{"formula": "Ti₃In", "sg": "#59", "xc": "MACE-MPA-0 (machine-learned potential)", "E_form [eV atom⁻¹]": -0.14}
{"formula": "LaLuB₄C₄", "sg": "#83", "xc": "PBEsol+D3(BJ)", "remark": "doubtful: it includes the strain energy of another functional's geometry", "E_form [eV atom⁻¹]": -0.43}